According to r2SCAN+U, BaLa3Cr3TiO12 [P2/c] has a formation energy per atom of -3.2 eV atom⁻¹. At the r²SCAN level, ScFe4Ru [F-43m] shows a NN Fe–Fe separation of 2.43 Å, a first-neighbor distance r(Fe–Ru) of 2.86 Å and a first-neighbor distance r(Sc–Fe) of 2.86 Å. At the r²SCAN level, MgCo6AsP3 [P-6m2] (remark: metallic, and in good metals electrons carry most of the heat) shows a ratio of bulk modulus to shear modulus of 2.15, a longitudinal acoustic velocity of 6.69 km s⁻¹, a v_t of 3.59 km s⁻¹, a Debye sound velocity v_D of 4.00 km s⁻¹, a Debye temp. of 526 K and a minimum lattice contribution to the thermal conductivity of 1.5 W m-1 K-1. According to r²SCAN, Sr2ZnRuO6 [P21/c] has a μ_0M_s of 0.19 T and a spin polarization at the Fermi level of 100 %.